Computed values

Within PBEsol on HSE06 geometries, S on C's site in C [Fd-3m] (charge -1, spin 1/2, about C2v symmetry, nucleus: C with 3 C at 1.52 to 1.53 Å and 1 S at 1.79 Å, 1.79 Å from the atom with the most spin, mean of 2 alike) (remark: probably depends on the cell's size) is found to have an isotropic ¹³C hyperfine coupling a of 138 MHz, an axial ¹³C hyperfine coupling b (A∥ = a + 2b) of 6.27 MHz and a net spin on the atom (in its Voronoi cell) of 0.072 electrons.
A B dopant on a Si site complexed with the F interstitial in 4H-silicon carbide (4H polytype, charge -1, spin 1/2, on the quasi-cubic site of Si, about C1 symmetry, nucleus: C with 4 Si at 1.83 to 1.90 Å, 2.57 Å from the atom with the most spin) was studied in DD-PBE0 on HSE06 geometries (remark: this charge is never the stable one), where its isotropic ¹³C hyperfine coupling a equals 33.2 MHz, its axial ¹³C hyperfine coupling b (A∥ = a + 2b) equals 3.47 MHz and its net spin on the atom (in its Voronoi cell) equals 0.035 electrons.